We ran r²SCAN on the chalcopyrite CdSiAs$_{2}$ (001) surface (top layer a half-occupied layer of As, then CdSi) and found that its depth of empty surface states below the conduction band minimum is 0.12 eV and its direction-averaged surface stress (tensile positive) is 1.2 N/m.